DFT results

compound & system & theory & d_Cu-Cl [angstrom] & copper–copper bond length [angstrom] \\
\hline
Cu(100), with half a layer of Cl in fourfold hollows (c(2×2)) & surface Cu atom (bonded to 2 Cl and 8 Cu; 1.7 Å below the surface's top heavy atom; one of 16 alike) & r2SCAN+rVV10 & 2.43 & 2.52 \\